First-principles data

When M'-GdTaO4 is calculated with PBEsol+SOC, the largest local magnetic moment (spin contribution) is 6.742 Bohr magnetons and the maximum magnitude of the site-projected orbital moment is 0.015 Bohr magnetons. We ran r²SCAN+SOC on K2VBr6 (C2/m) and found that its largest local magnetic moment (spin contribution) is 1.098 Bohr magnetons and its maximum magnitude of the site-projected orbital moment is 0.057 Bohr magnetons. We ran SCAN on Mg2ZnNiO4 (Cmmm) (remark: not the ground state) and found that its largest local magnetic moment (spin contribution) is 1.647 Bohr magnetons. We ran HSE06 on a (010)-oriented surface of LaCrS3 (Pnma) (5.7 Å film) and found that its largest local magnetic moment (spin contribution) is 2.955 Bohr magnetons. We ran TASK on Cs3MnO3 (P1) and found that its largest local magnetic moment (spin contribution) is 3.679 Bohr magnetons. We ran AM05 on Ba3Cr2S6 (R-3c) (remark: not the ground state) and found that its largest local magnetic moment (spin contribution) is 2.973 Bohr magnetons. When a freestanding sheet of V2Pt3S3Se7 (Cm) (1 layer) is calculated with r²SCAN+D3(BJ)-ATM, the largest local magnetic moment (spin contribution) is 1.250 Bohr magnetons. We ran WC on a V_Sc^0 center in ordered Sc0.8Al0.2N (I4/m) (30-atom cell) and found that its largest local magnetic moment (spin contribution) is 0.296 Bohr magnetons. We ran r²SCAN+rVV10 on ReOCl4 (I4) and found that its largest local magnetic moment (spin contribution) is 0.384 Bohr magnetons. When a (100)-oriented surface of CuTa2O6 (P-1) (7.3 Å film) is calculated with HSEsol (remark: not the ground state), the largest local magnetic moment (spin contribution) is 0.761 Bohr magnetons. When a (0001)-oriented surface of Li2NiO2 (P-3m1) (4.9 Å film) is calculated with LDA+U+SOC, the largest local magnetic moment (spin contribution) is 1.667 Bohr magnetons and the maximum magnitude of the site-projected orbital moment is 0.222 Bohr magnetons. We ran HSE06 on a (101) thin film of Ti3RuZn2 (about 9 Å thick ({310} on the underlying cubic axes), with Zr for the outermost Ti) (remark: doubtful) and found that its largest local magnetic moment (spin contribution) is 1.218 Bohr magnetons.